Simulation summary

According to PBE+D3(BJ), the (11-20) face of InGaSbAs in No. 160 (4.4 Å thick layer) has a valence band maximum below the vacuum level of 4.97 eV. According to DFT-PBEsol, a neutral vacant Sn site (Va<sub>Sn</sub>) in SnSi<sub>3</sub>C<sub>4</sub> in No. 156 (supercell of 32 atoms) (remark: doubtful: the moment doesn't fit the electron count, so bands are partly filled on this k-mesh) has a total magnetic moment per cell of 0.817 μ_B and a largest on-site spin moment of 0.305 μ_B.